First-principles data

harmonic transition-state theory on optB88-vdW//rev-vdW-DF2 gives the reaction SiO* → O* + Si* on Si-terminated Mo3Si(110) precovered with 17.7 Si per nm² (1.35 nm² cell) (remark: the same calculation in rev-vdW-DF2 missed its lab check on clean surfaces' barriers; the barrier may be too high, as the path starts above the reactants' lowest state; the search may have missed a lower arrangement of the layer) a log10 of the reactive sticking coefficient at 300 °C of 0.0.

r²SCAN+rVV10//rev-vdW-DF2 gives the carbon-depositing step CH3C* → CH3* + C* on the (100) face of rhodium (remark: not checked against measurements) a reaction energy with each species adsorbed separately of -0.01 eV.